First-principles data

| crystal | system | theory | remark | result |
|---|---|---|---|---|
| antipolar orthorhombic Pbca HfO2 with cation fractions of 3.12% strontium and 3.12% molybdenum | stress-free, one quasi-random Hf30SrMoO64 cell | r2SCAN+rVV10 | - | average effective coordination number of Sr 6.8; mean bond distance of Sr to its bonded neighbours 2.384 Å; average effective coordination number of Hf 6.8; mean bond distance of Hf to its bonded neighbours 2.133 Å; average effective coordination number of Mo 6.3; mean bond distance of Mo to its bonded neighbours 1.975 Å |
| polar orthorhombic (Pca21) Hf0.5Zr0.5O2 with Sr on 6.25% of the cation sites and compensating vacancies on 3.12% of the O sites | clamped to the polar phase's (001) plane at -2% biaxial strain, in its own lowest orientation, one quasi-random Hf15Zr15Sr2O62 cell | r2SCAN+rVV10 | - | average effective coordination number of Sr 6.1; mean bond distance of Sr to its bonded neighbours 2.453 Å; average effective coordination number of Hf 6.6; mean bond distance of Hf to its bonded neighbours 2.123 Å; average effective coordination number of Zr 6.4; mean bond distance of Zr to its bonded neighbours 2.135 Å |
| Sr-deficient perovskite SrZrO3 with 1 Sr-site vacancy and 2 Sr-site Y per 8 f.u. | lowest arrangement found, stress-free, space group Pm | r2SCAN+rVV10 | not checked against measurements | effective CN of Sr atoms 7.2; largest deviation of Sr from its ideal lattice site 0.29 Å; average Zr–ligand bond length 2.096 Å; shortest bond distance involving zirconium 2.025 Å; effective CN of Zr atoms 5.9; largest deviation of Zr from its ideal lattice site 0.10 Å |
| Ruddlesden-Popper Sr4Ti3O10 with 4 Pb for Sr in 2 formula units | lowest arrangement found, stress-free, space group P1 | r2SCAN+rVV10 | not checked against measurements; its symmetry isn't settled | effective CN of Sr atoms 11.7; largest deviation of Sr from its ideal lattice site 0.15 Å; average Ti–ligand bond length 1.937 Å; shortest bond distance involving titanium 1.799 Å; effective CN of Ti atoms 5.5; largest deviation of Ti from its ideal lattice site 0.19 Å |
| Ba-doped rock-salt SrO (2 Ba replacing Sr in 16 formula units) | one quasi-random cell, stress-free, space group Fmmm | r2SCAN+rVV10 | not checked against measurements | effective CN of Sr atoms 6; largest deviation of Sr from its ideal lattice site 0.04 Å; largest deviation of O from its ideal lattice site 0.12 Å |